Formula & Space group & System & Functional & Remark & Result & experiment \\
\hline
Ga3Al4P7 & R3m, rhombohedral & Zn(Ga) center (site 3 of 3), 1 in 9 & r²SCAN & - & substitution energy 1.20 eV & - \\
ordered In0.5Al0.5N & P3m1, trigonal & (11-20) surface plane, 4.9 Å film & PBE0@PBE & - & calculated minimum direct energy gap 2.527 eV & In0.5Al0.5N (alloy, wurtzite, P63mc): optical gap 2.56 eV (film, sputtered on sapphire, degenerate n-type 10^20-10^21 cm-3, Burstein-Moss shifted) \\
CoPd & Fd-3m & (001) surface, 7.5 Å film & MEAM (force field) & - & surface formation energy 1.99 J m-2 & - \\
SnGe2SeTe2 & Cm, monoclinic & Bi(Te) center (site 1 of 2), 1 in 8 & r²SCAN & - & substitution energy 0.97 eV & - \\
InAl2GaO6 & R3, rhombohedral & neutral V(Ga) center, 40-atom cell & r2SCAN+D4 & - & total spin moment ms of the cell 3 μ_B; largest local magnetic moment (spin contribution) 0.582 μ_B & - \\
beta-potassium bismuth sulfide & - & (11-20) surface plane, 6.1 Å film & GGA-PBEsol & - & E_vac − E_VBM 4.26 eV & - \\
ordered ZnS0.5Te0.5 & R3m, rhombohedral & (11-20) surface plane, 8.2 Å film & HSE06@PBE & - & calculated minimum direct energy gap 2.619 eV & - \\
TaSiC2 & R3m, rhombohedral & (11-20) surface plane, 4.8 Å film & r²SCAN & - & average nearest-neighbor distance ⟨dNN⟩ 1.888 Å; vertical distance between the film's topmost and bottommost nuclei 3.370 Å; shortest interatomic distance 1.811 Å & - \\
La4N2S3 & Pnnm, orthorhombic & (100) surface plane, 10.2 Å film & GGA-PBE & doubtful: the cells may differ in a second way, such as a distortion that only some of them made, so their differences needn't come from the stated change & E_vac − E_VBM 4.26 eV & - \\
bismuth telluroiodide (BiTeI) & P3m1, trigonal & isolated sheet, 3 layers & HSE06@PBE & doubtful & E_vac − E_VBM 5.11 eV & - \\
zincblende indium phosphide & F-43m, cubic & (110) surface plane, 16.7 Å film & Vashishta (force field) & - & surface formation energy 0.60 J m-2 & surface energy 0.86 J/m² ((110) face, fracture surface energy) \\
chalcopyrite AgGaSe2 & I-42d & (110) surface, 4.2 Å film & HSE & - & E_vac − E_VBM 6.65 eV & - \\
nickel monosilicide (NiSi) & Pmmn, orthorhombic & neutral V(Si) center, 32-atom cell & r2SCAN+rVV10 & - & electronic density of states near the Fermi level (within about 0.4 eV) 0.210 states/eV per atom & - \\
β-germanium nitride & - & (0001) surface plane, 6.2 Å film & HSE06@PBE & - & E_vac − E_VBM 7.03 eV & - \\
Ta2NbGe6 & - & (001)-oriented film, about 14 Å thick ({0001} on the underlying hexagonal axes), with Hf for the outermost Ta & optB86b-vdW & - & electronic density of states near the Fermi level (within about 0.2 eV) 0.518 states/eV per atom & - \\
GeSb2Se4 & R3m, rhombohedral & - & r2SCAN+rVV10 & doubtful: it includes the strain energy of another functional's geometry & E_form -0.23 eV per atom & - \\
LaY3Al4O12 & Im-3m & - & GGA-PBEsol & doubtful: the cell and its end members may not have kept one structure & mixing energy relative to LaAlO3 and YAlO3 in the Pm-3m structure 2.715 meV per atom & - \\
Mn4CoNiCu2Sb4 & I-42m, tetragonal & - & GGA-PBE & - & magnetic moment per atom 1.41 μ_B/atom & - \\
willemite-II Si3N4 & I-43d & - & GGA-PBEsol & doubtful & mh* (harmonic average over directions) 1.319 mₑ & - \\
WTiS2Te2 & P-6m2 & neutral W-on-Ti antisite, 24-atom cell & PBE+D3(BJ) & doubtful & electronic density of states near the Fermi level (within about 0.4 eV) 0.543 states/eV per atom; spin polarization near the Fermi level -4.59 % & - \\
Bi2Sb4Te9 & - & neutral V(Te) center (site 8 of 9) in a sheet, 30-atom cell & r²SCAN & - & separation of the outermost nuclei along the surface normal 7.493 Å; average outward relaxation of the first-neighbor shell around the defect -0.112 Å; largest atomic shift in the host crystal 0.449 Å & - \\
Au5Ag & C2/m, monoclinic & - & GGA-PBE & - & electronic density of states near the Fermi level (within about 0.2 eV) 0.266 states/eV per atom & - \\
Cd3GeS4 & R3m & - & MACE-MPA-0 (machine-learned potential) & - & V/N 21.1 A^3/atom & - \\
zincblende indium antimonide & - & (110) surface plane, 13.8 Å film & rev-vdW-DF2 & doubtful: it includes the strain energy of another functional's geometry & surface formation energy 0.48 J m-2 & - \\